Simulation summary

According to r²SCAN, VHfO4 [C2/m] (remark: doubtful) has a harmonic mean of the directional hole effective masses of 4.101 m_e.

According to HSE, Si3CSn2 [Cm] (remark: doubtful: it includes the strain energy of another functional's geometry) has a heat of formation of 0.30 eV per atom.